Calculated properties

We ran r2SCAN+D3(BJ) on SbTeBr (No. 156) (on the lattice of SbSeBr) and found that its theoretical band-gap energy is 0.83 eV.

When MgC2 (No. 136) (+3% biaxial strain in the (100) plane) is calculated with hybrid DFT (HSE06) (remark: doubtful), the hole effective mass (harmonic mean over directions) is 1.925 m_0.

We ran DFT (PBEsol) on NiAg3 (No. 129) and found that its formation energy per atom is 0.08 eV/atom.

We ran MACE-MPA-0+D3(BJ) (machine-learned potential) on Sr3Sb2O4Te2 (No. 166) and found that its formation energy per atom is -1.74 eV/atom.

When V4O9 (No. 62) is calculated with HISS (remark: doubtful), the theoretical band-gap energy is 1.91 eV.

We ran QSGW on ZnSc2SnO6 (No. 146) and found that its theoretical minimum direct band gap is 6.117 eV.

We ran AM05+SOC on ordered Sn0.5Ge0.5S0.5Se0.5 (No. 59) (remark: doubtful: so small a gap may close between the k-points) and found that its theoretical band-gap energy is 0.08 eV.

We ran DFT (r2SCAN) on YTiF6 (Fm-3m) (-0.5% biaxial strain in the (110) plane) and found that its crystal density is 2.947 g cm⁻³.

When IrRh4 (No. 87) is calculated with PBEsol+DMFT, the maximum long-time d-shell magnetic moment in the paramagnetic phase is 0.114 μB, the max. instantaneous d moment is 1.310 μB and the quasiparticle mass renormalization is 1.177.

When NbCo6Cu5 (Cmmm) (on the lattice of NbCo6Al5) is calculated with DFT (PBEsol), the mean NN distance is 2.450 angstrom and the average first-shell bond length around the Cu site is 2.567 angstrom.

We ran DFT (r2SCAN) on Cs2PdIClBr2 (No. 6) and found that its θD from elastic constants is 114.7 K.

We ran LDA+U on Pb2MnWO6 (No. 12) (spins 120° spiral) and found that its max. atomic spin moment ms is 4.114 μB and its energy relative to the ferromagnetically initialized state is -11.87 meV per Mn atom.

We ran TM on As2SSe2 (No. 166) (remark: doubtful) and found that its hole effective mass (harmonic mean over directions) is 0.372 m_0.

We ran optB88-vdW on HfCrIr2 (No. 10) (remark: doubtful: it includes the strain energy of another functional's geometry) and found that its formation energy per atom is -0.50 eV/atom.

When Sc4SnAsTe2 (No. 10) is calculated with r2SCAN-L, the density of states N(E) averaged over approximately EF ± 0.2 eV is 0.381 states/eV per atom.

We ran BEEF-vdW on Al3GaPAs3 (Cm) and found that its theoretical minimum direct band gap is 1.652 eV.

When Pb2FeMoO6 (No. 225) (on the lattice of Ba2FeMoO6) is calculated with DFT (r2SCAN), the mean NN distance is 2.150 angstrom and the Pb-site bond length averaged over the 12 nearest neighbours is 2.853 angstrom.

When YSeF (No. 194) (on the lattice of YSF) is calculated with hybrid DFT (HSE06), the theoretical band-gap energy is 2.89 eV.

When CrPt5As (No. 123) is calculated with DFT (PBEsol), the density of states N(E) averaged over approximately EF ± 0.2 eV is 0.840 states/eV per atom, the degree of spin polarisation around EF is 76.98 %, the max. atomic spin moment ms is 2.881 μB, the magnetocrystalline anisotropy energy (positive for an easy axis) is 0.527 meV per atom, the Ku is 5.472 MJ/m³ and the orbital magnetic moment of the most magnetic element is 0.180 μB.

We ran DFT (r2SCAN) on Rb2NaBi (No. 194) and found that its bulk modulus B0 is 12 GPa.

When Ca2Ir4InGe3 (No. 115) (-3.6% uniaxial strain along [001]) is calculated with MACE-MPA-0 (machine-learned potential), the elastic strain energy is 5.476 meV per atom and the applied uniaxial stress (σ > 0 for tension) is -2.428 GPa.

We ran PET-MAD-S 1.6 (machine-learned potential) on ordered Ba0.5Ca0.5F (No. 166) and found that its Hill shear modulus is 23.60 GPa, its polycrystalline Young's modulus (Hill) is 59.48 GPa, its elastic stiffness constant C11 is 73.48 GPa, its elastic stiffness constant C12 is 22.73 GPa, its elastic stiffness constant C13 is 24.42 GPa and its elastic stiffness constant C33 is 82.81 GPa.

When RhPd3 (No. 59) is calculated with PBEsol+SOC (remark: doubtful), the total magnetic moment per atom is 0.00 μB per atom.

When C8H12O4 (No. 2) is calculated with BEEF-vdW (remark: doubtful), the hole effective mass (harmonic mean over directions) is 3.279 m_0.

When Nb6Au7 (R-3m) (on the lattice of Nb6Ni7) is calculated with DFT (PBEsol), the density of states N(E) averaged over approximately EF ± 0.4 eV is 0.714 states/eV per atom.

When Fe4N3 (No. 139) (spins alternating (110) planes) is calculated with DFT (r2SCAN) (remark: doubtful: it includes the strain energy of another functional's geometry), the total energy with respect to the ferromagnetically initialised solution is 101.8 meV per Fe atom.

We ran DFT (r2SCAN) on ZnN6 (No. 5) (at 2 GPa) and found that its lattice parameter a is 11.06 angstrom, its unit-cell parameter b is 5.346 angstrom, its lattice parameter c is 6.533 angstrom, its crystal density is 2.752 g cm⁻³, its mean NN distance is 1.281 angstrom and its shortest Zn–neighbor distance in the first coordination shell is 1.952 angstrom.

When HgGeS (No. 31) is calculated with PET-OMAD-S (machine-learned potential), the formation energy per atom is -0.17 eV/atom.

When RbTe (No. 55) (+2.4% uniaxial strain along [100], other dimensions held) is calculated with HSE06@PBE, the theoretical minimum direct band gap is 1.698 eV.

When CoIn8 (No. 189) (+0.75% biaxial strain in the (0001) plane) is calculated with DFT (PBEsol) (remark: doubtful), the elastic strain energy is 0.569 meV per atom.

When C8H6N2S6 (No. 14) (at 0.5 GPa) is calculated with rVV10, the theoretical minimum direct band gap is 0.571 eV.

We ran vdW-DF-C09 on RbAuF6 (No. 148) and found that its hole effective mass (harmonic mean over directions) is 4.499 m_0.